We ran r2SCAN on BaAgO2 in Cmcm and found that its daylight through a 10 nm film is 82 %, its width of hyperbolic range is 2.11 eV and its mean interband ε2 from 800 to 2500 nm is 0.02. When wurtzite CdSe in P6₃mc is calculated with r2SCAN + SOC, the valence split off energy is 0.35 eV, the valence spin splitting is 0.00 meV, the conduction spin splitting is 0.00 meV and the conduction spin splitting coefficient α is 0.06 eV Å. We ran r2SCAN on La2Rh5B4 in Fmmm and found that its elastic constant (C44) is 75.5 GPa, its elastic constant (C55) is 95.2 GPa and its elastic constant (C66) is 80.4 GPa. When Ba₂Pt₃AgBi₄ in P-4m2 is calculated with r2SCAN+rVV10, the absorption of a small sphere in water (400 to 700 nm) is 20 μm²/μm³ and the absorption of a small sphere in water (700 to 1350 nm) is 7.6 μm²/μm³. When KAsS₃ in P2₁ is calculated with r2SCAN+rVV10, the band centre from the valence band top (filled shells, S 3p) is -2.74 eV. When Sr₈NiIn₂ in C2/m is calculated with r2SCAN, the nearest neighbours (Sr–Ni) is 2.98 Å and the nearest neighbours (Sr–In) is 3.38 Å. We ran r2SCAN+rVV10 shifted to the HSE06 gap on RbK₂OBr in P4/mmm and found that its calculated onset above band gap is 0.16 eV, its onset of direct absorption at 10 per μm is 5.26 eV, its direct absorption at 589 nm is 1.7 per μm and its efficiency of an ideal solar cell 0.5 μm thick by direct absorption is 20.2 %. When TlAgThCl6 in P-31c is calculated with r2SCAN shifted to the HSE06 gap + SOC, the refractive index at 589 nm (across c) is 1.83 and the refractive index at 589 nm (along c) is 1.82. We ran r2SCAN+U on Ba₃CoSb₂O₉ in P6₃/mmc and found that its quadrupole coupling size (Sb) is 21.1 MHz and its highest NQR line (Sb) is 6.31 MHz. When Hf₄Cu₂O in Fd-3m is calculated with r2SCAN, the net spin moment (with spin-orbit coupling) is 1.12 μB per formula unit. When Eu2VO4(CO3) in P-1 is calculated with r2SCAN, the calculated band gap is 0.00 eV. When YCo2GaC in Cmcm is calculated with r2SCAN, the volume is 13.7 Å³ per atom.